First-principles data

Compound & Space group & System & Theory & Remark & Result \\
\hline
AlTi & P4/mmm & F diffusing interstitially, at the highest saddle for diffusion in three dimensions, F next to 1 Al and 2 Ti & r2SCAN & run without spin, though r2SCAN would give the crystal moments; rough, from a coarse k-mesh & V$_{rel}$ 12.9 Å³ \\
amorphous In-Ga-Zn oxide (In:Ga:Zn = 4:2:3) & - & mean spectrum of 32 random O atoms, defect-free, 1 eV broadening, energy scale calibrated to ZnO's measured peak & r2SCAN with a full core hole & not checked against measurements; a learned potential made the glass & absorption cross-section at the only O K-edge peak 0.86 Mb \\
[TeO$_{2}$(OH)$_{2}$]2− in water & - & seesaw, singlet & B3LYP-D4/C-PCM with no outer waters & - & O–H bond length for the most positively charged H 0.971 Å; zero point energy E$_{ZP}$ 74.3 kJ/mol; coordination number of the Te center 4 \\
first intermediate in the aqueous cleavage of the Si-N bond of Si(NH2)(OH)2-N(SiH3)2 (a cluster model of silicon nitride) by acid hydrolysis with H3O⁺ & - & 3 further explicit waters, etchant at 1 mol/L, associative path; at this point: adduct & ωB97M-V/SMD//B3LYP-D4 & - & WBI of the Si–N bond to the leaving group 0.69; IAO partial charge of the central Si 1.82 e; intrinsic atomic orbital (IAO) charge of the departing nitrogen -1.35 e \\
clean (111) facet of Pt & - & ethanol adsorbed, 1.07 nm² cell & transition-state theory on r2SCAN+rVV10 & its electronic state is in doubt & Arrhenius E$_{a}$ for molecular desorption at 250 °C 0.74 eV; log10(ν$_{des}$ / s⁻¹) for desorption of the intact molecule at 250 °C 16.4; log10 of the first-order rate constant for molecular desorption in s⁻¹ at 150 °C 7.5; log10 of the first-order rate constant for molecular desorption in s⁻¹ at 250 °C 9.3; log10 of the first-order rate constant for molecular desorption in s⁻¹ at 350 °C 10.4; log10 of the first-order rate constant for molecular desorption in s⁻¹ at 450 °C 11.2 \\
amorphous In-Ga-Zn oxide (In:Ga:Zn = 2:1:2) & - & In atom (bonded to 5 O; 3.82 Å from the defect) (the lower in coupling of 2 such) at interstitial H (charge -1; as H on metal; nearest metals Zn at 1.7 Å, Zn at 1.7 Å, In at 2.7 Å, In at 3.2 Å and Zn at 3.4 Å) & HSE06 on r2SCAN geometries & such values missed their lab check, which had only other elements; a learned potential made the glass; usually not the lowest form at this charge & ¹¹⁵In C_Q -249 MHz \\
SiO$_{2}$(101) surface (α-cristobalite) bearing 4.9 OH/nm² as single silanols & - & reaction O-Zr(NEtMe)3* + NH3 → O-Zr(NH2)(NEtMe)2* + HNEtMe (co-reactant's ligand exchange; following O-H* + Zr(NEtMe)4 → O-Zr(NEtMe)3* + HNEtMe; the grafted Zr is bonded to one O and one OH of the surface), 1.63 nm² cell & transition-state theory on ωB97M-V//r2SCAN+rVV10 & r2SCAN+rVV10 missed its lab check on barriers; a lower path may exist; the products lie above the transition state & log10[k(300 °C)/s⁻¹], starting from the adsorbed state 7.7; log10[k(400 °C)/s⁻¹], starting from the adsorbed state 8.4 \\
clean Ru(0001) vs. methylated amorphous SiO$_{2}$ as a proxy for SiOCH, with Si-CH$_{3}$ and OH densities of 2.8 and 1.4 nm⁻² & - & initial uptake of bis(ethylcyclopentadienyl)ruthenium after the inhibitor 1,2-ethanedithiol (100 Pa; a layer with a one-molecule gap in each cell wherever it stays), precursor at 10 Pa & transition-state theory on rev-vdW-DF2//r2SCAN+rVV10 (no better than guessing on published processes) & this method missed its lab check on sticking probabilities; first steps on ideal surfaces, not a film's selectivity; one patch of a glass that a learned potential made; the slab may have a lower form; this approach missed its lab check on selectivity; uptake on Ru(0001) may be too high; uptake on SiOCH may be too high & log10 of the ratio of the uptake rate on Ru(0001) to that on SiOCH at 250 °C 17.7; log10 of the ratio of the uptake rate on Ru(0001) to that on SiOCH at 350 °C 14.6 \\
the reaction CoH(PF3)2* → Co(PF3)2* + H* on Co/Si-terminated CoSi(100) & - & - & rev-vdW-DF2 & - & r(Co···H) of the scissile bond in the transition structure 2.92 Å; magnitude of the TS imaginary frequency with the slab atoms held fixed 377 cm⁻¹; Q$_{ads}$^TS (Bader, net) -0.64 e; E$_{ZPE}$(TS) − E$_{ZPE}$(IS) -0.05 eV \\
MoCl$_{5}$/α-Al$_{2}$O$_{3}$(0001) (clean surface) & - & coverage 0.73 per nm², reacted: split into MoCl4 (on Al and O) and Cl (on Al), 1 Mo-Cl bond opened & ωB97M-V//r2SCAN+rVV10 & not checked against measurements; other products may be lower & energy change on reactive adsorption of the gas-phase molecule (negative if exothermic) -3.15 eV \\
gas-phase reaction BiH2(OiPr) → BiH2 + OiPr & - & - & r2SCAN-D4//PBE0-D3(BJ) & not checked against measurements & bond dissociation enthalpy at 298 K 218.1 kJ/mol \\
CH$_{4}$ on Si(100)-(2×1) with each dimer atom capped by a single F & - & coverage 0.85 per nm², intact & rev-vdW-DF2//r2SCAN+rVV10 & not checked against measurements & adsorption energy, defined as E(adsorbate/surface) − E(surface) − E(free adsorbate) -0.10 eV \\
pseudomorphic Nb on clean TaC(100) & - & - & PBEsol & the same calculation in r2SCAN+rVV10 missed its lab check on wetting; the program warned about an electronic state & −E$_{ads}$ per atom for the first monolayer, relative to free atoms (positive = bound) 7.19 eV \\
AlNi & Pm-3m & 0.2 at.% excess Ni & RPBE + dilute-defect thermodynamics & the same calculation in r2SCAN missed its lab check on diffusion in compounds; a lower path may exist & effective diffusion activation energy at 300 °C, divacancy mechanism, including formation and migration terms 2.94 eV; Q$_{eff}$ (300 °C, Al interstitial, formation + migration) 5.63 eV \\
layered Al-doped Pca2₁ HfO$_{2}$, Al on 6.25% of cation sites filling adjacent cation planes ⊥ b in turn, with compensating vacancies on 1.56% of O sites & - & stress-free, Hf30Al2O63 cell & r2SCAN & not checked against measurements & cell length a 5.254 Å; cell parameter b 5.015 Å; c 5.061 Å \\
a free-standing (111) film of 8 cation layers cut from polar orthorhombic (Pca21) Hf0.5Zr0.5O2 & - & polar axis c, Hf and Zr in alternate planes, with 4 H2O taken up on each face per 45 Å² cell & r2SCAN+rVV10 & the same calculation in HSE06 missed its lab check; some molecules are loosely bound and turn easily; sensitive to the arrangement of H; the k-mesh can miss a band edge & bulk-referenced ionization potential of the positively polarized surface 4.55 eV; bulk-referenced IP on the negative side of the polarization 8.88 eV \\